r2SCAN meta-GGA predicts that a substitutional Bi impurity at the Nb site (Bi$_{Nb}$) (site 1 of 2) in TaNb$_{3}$N$_{4}$ in Imm2 (Bi doping level: 16.7%) has a density of states within about 0.4 eV of the Fermi level of 0.175 states/eV per atom.

r2SCAN meta-GGA predicts that TlPS$_{3}$ (110) in Immm (film thickness 10.2 Å) has an electron affinity of 3.8 eV.